DFT results

DFT-r2SCAN run on Ti₂ReIr in #225 finished: magnetization M = 0.00 μ_B/atom
r2SCAN+U run on NiCr(BO₃)₂ in #1 finished: magnetization M = 0.00 μ_B/atom
r2SCAN+rVV10 run on CsTl₃Cl₄ in #123 finished: magnetization M = 0.00 μ_B/atom
DFT-r2SCAN run on CaMn₄Sn₂ in #136 finished: magnetization M = 0.00 μ_B/atom
r2SCAN+U run on V(PO₄)Cl in #15 finished: magnetization M = 0.00 μ_B/atom
DFT-r2SCAN run on SmMoO₃ in #62 (remark: 4f moments left out) finished: magnetization M = 0.00 μ_B/atom
DFT-r2SCAN run on Li₂PbGeS₄ in #121 finished: magnetization M = 0.00 μ_B/atom
DFT-PBE run on NiPdS₂ in #6 finished: magnetization M = 0.00 μ_B/atom